Compound	System	Theory	Number of hafnium vacancies remaining	Number of oxygen vacancies remaining	Final N_int + N_off-site + N_antisite	Number of replacement atoms (excluding antisites)	Distance between the initial and final positions of the primary knock-on atom (PKA) [angstrom]
HfO2	oxygen recoil atom, monoclinic baddeleyite structure, axes a < b < c, β = 99°, bonded to 4 Hf, 192-atom cell at 0 K, kicked along [1 0.07 0.37], 61° from pointing at a bonded neighbour, on a line that passes 0.9 Å from the O atom 2.8 Å ahead, one trajectory after a recoil of 27.1 eV	r2SCAN molecular dynamics	0.00	1	2	2	3.5